First-principles data

Crystal; Case; Method; Remark; IR intensity gained per cell (single-line equivalent at equal height) [km/mol]
α-cristobalite SiO2(101) surface with 4.9 single silanol groups per nm²; gain peak (mostly the antisymmetric Si-O stretch of O bonded to two Si) in the infrared difference spectrum (after less before, reacting groups only, field normal to the surface, 20 cm-1 line width) of the step O-SiH2I* + H2O → O-SiH2(OH)* + HI (earlier: SiH2I2 binds at O-H and loses I as HI), lateral cell size 1.6 nm²; r2SCAN+rVV10; "not checked against measurements; the product may have lower forms"; 200
otherwise H-covered Si(111); gain peak (mostly the symmetric P-H stretch of PH2 bonded to Si) in the infrared difference spectrum (after less before, reacting groups only, field normal to the surface, 20 cm-1 line width) of the step PH3(g) → PH2* + H* (at two neighbouring top atoms (bare Si and bare Si)), 1.2 nm² cell; r2SCAN+rVV10; "not checked against measurements; this method's intensities are noisy on Si and Ge, and weak ones by twofold or more; the product may have lower forms"; 2.3